First-principles data

| formula | functional | remark | result |
|---|---|---|---|
| amorphous Hf0.53Ti0.25Si0.22O2 | r²SCAN+rVV10 | a learned potential made the glass | mean Z*_Hf 5.01 e; mean Z*_O -2.33 e; mean Z*_Si 3.69 e; mean Z*_Ti 4.67 e |
| amorphous Sn60Ga21Al19 oxide | r²SCAN+rVV10 | a learned potential made the glass | mean Z*_Al 2.95 e; mean Z*_Ga 3.06 e; mean Z*_O -2.03 e; mean Z*_Sn 4.08 e |